First-principles data

isolated slab with 7 metal-atom layers built from bulk ferroelectric Pca21 ZrO2 in the (101) orientation, polar axis c, bare / one-shot HSE06 on r2SCAN+rVV10 orbitals and geometries (remark: this method missed its lab check; it may have no barrier to the lower form; only metastable; the k-mesh can miss a band edge) / ionization energy (IE) from the bulk VBM at the face with positive polarization charge: 6.81 eV / IP (bulk VBM, P⁻ surface): 8.24 eV
isolated slab with 5 metal-atom layers built from bulk ferroelectric Pca21 Hf0.5Zr0.5O2 in the (111) orientation, polar axis c, Hf and Zr in alternate planes, with 1 × (O²⁻ added on the positive face and O²⁻ taken off on the negative face) per 45 Å² cell / one-shot HSE06 on r2SCAN+rVV10 orbitals and geometries (remark: this method missed its lab check; it may have no barrier to the lower form; only metastable; the k-mesh can miss a band edge) / ionization energy (IE) from the bulk VBM at the face with positive polarization charge: 9.33 eV / IP (bulk VBM, P⁻ surface): 6.39 eV
free-standing (110) film of 10 cation layers cut from zinc blende (F-43m) AlN, indexed on a 4.4 × 4.4 × 4.4 Å cell, bare / HSE06 on r2SCAN+rVV10 geometries (remark: this method missed its lab check; the k-mesh can miss a band edge) / ionisation energy from the bulk band edge (mean of both faces): 6.88 eV
unsupported (001) nanosheet of 6 cation layers taken from the θ polymorph of Al2O3 (C2/m), indexed on a 11.8 × 2.9 × 5.6 Å cell, 2×1 cell, with 5 H2O taken up on each face per 34 Å² cell / r2SCAN+rVV10 (remark: not checked against measurements; some molecules are loosely bound and turn easily; sensitive to the arrangement of H; the k-mesh can miss a band edge) / energy from the valence band maximum to the vacuum level (average of both surfaces): 6.43 eV / E_vac − E_CBM averaged over both faces: 0.94 eV / calculated bandgap (counting any surface states): 5.49 eV